DFT results

When solid W(acac)(OMe)3O (molecular crystal, space group P21/c, 4 formula units per primitive cell) is calculated with rev-vdW-DF2 (remark: this method missed its lab check on differences between like compounds; probably too high, as the crystal has no thermal expansion or disorder), the molar sublimation entropy Δ_subS_m(298 K, 1 bar) is 243 J/(mol K).
We ran ωB97X-D3(BJ) on gaseous N2H (name: diazenyl radical) (remark: the neutral has a lower form) and found that its harmonic frequency 1 of 3 (lowest to highest) is 1121 cm⁻¹, its harmonic frequency 2 of 3 (lowest to highest) is 1929 cm⁻¹ and its harmonic frequency 3 of 3 (lowest to highest) is 2922 cm⁻¹.
When a dangling bond on an N atom bonded to three Ga, near SiO2/polar-GaN interfaces (0.8 Å into the GaN from interface 2, the N face, (000-1), of GaN against SiO2, total charge 0, reaction: N-H → bare N + H on a nearby anion) is calculated with HISS (remark: one path at one site in one model; not checked against measurements), the forward barrier height is 1.56 eV, the activation energy of the reverse reaction is 0.20 eV and the reaction energy (negative = exothermic) is 1.36 eV.
When butyltrihydroxysilane adsorbed on amorphous Al2O3 surface bearing 7.2 OH groups per nm² (1.11 nm² cell) is calculated with r2SCAN+rVV10 (remark: not checked against measurements; one patch of a glass that a learned potential made; the slab has a lower form), the adsorption energy for molecular (undissociated) adsorption, negative if favourable is -2.05 eV.
We ran B2GP-PLYP-D3(BJ)//ωB97X-D3(BJ) on the gas-phase electron-impact dissociative ionization PN + e⁻ → P⁺ + N + 2e⁻ (parent molecule: phosphorus mononitride) (remark: not checked against measurements) and found that its thermochemical threshold at 0 K is 16.48 eV.
When the first intermediate in the aqueous cleavage of the Si-Si bond of SiF3-SiH3 (a cluster model of silicon) by HF2⁻ (3 further explicit waters, etchant at 1 mol/L, associative path; at this point: adduct) is calculated with B3LYP-D4/C-PCM, the length of the Si–Si bond to the leaving group is 2.345 Å.
When the reaction Ti(CH3CH(CH3)O)* + H* → Ti* + CH3CH(CH3)OH* on Si-terminated C54-TiSi2(111) is calculated with rev-vdW-DF2 (remark: this method puts whole depositions too far uphill), the surface reaction energy ΔE, each adsorbate in its own cell is 1.78 eV.
We ran PBE0-D3(BJ)//ωB97X-D3(BJ) on the gas-phase dissociation AlH3(NMe3) → AlH3 + NMe3 (remark: not checked against measurements) and found that its BDE(0 K) is 1.37 eV.
When rhodium at an interstitial site (Rh_i) in baddeleyite-type hafnia (net spin 0 μB at charge +3 and 1 μB at charge +2) is calculated with HSE (remark: a lower electronic state was found; the host also self-traps holes; such energies were too low in their lab check), the vertical optical transition energy for hole ionization at q = +3 is 3.57 eV.
We ran ωB97M-V//ωB97X-D3(BJ) on the gas-phase ion-pair formation e⁻ + Co(OMe)2 → Co(OMe)⁻ + OCH3⁺ (rearranged) + e⁻ (remark: not checked against measurements) and found that its thermochemical threshold at 0 K is 9.81 eV.
When gaseous GaMe2(GeH3) (name: (germyl)dimethylgallium) is calculated with binary-encounter-Bethe (BEB) theory on Hartree-Fock orbitals with an ωB97M-V threshold (remark: not checked against measurements), the electron-impact TICS at 70 eV is 13.7 Å², the electron-impact TICS at 100 eV is 13.1 Å², the electron-impact TICS at 200 eV is 10.1 Å², the electron-impact TICS at 500 eV is 5.97 Å² and the electron-impact TICS at 1000 eV is 3.66 Å².
When the gas-phase reaction InCl2(NHEt) → InHCl2 + HN=CHMe is calculated with transition-state theory on PBE0-D3(BJ) (remark: not checked against measurements), the log10 of the high-pressure-limit rate constant in s⁻¹ at 200 °C is -3.3, the log10 of the high-pressure-limit rate constant in s⁻¹ at 300 °C is -0.4 and the log10 of the high-pressure-limit rate constant in s⁻¹ at 400 °C is 1.7.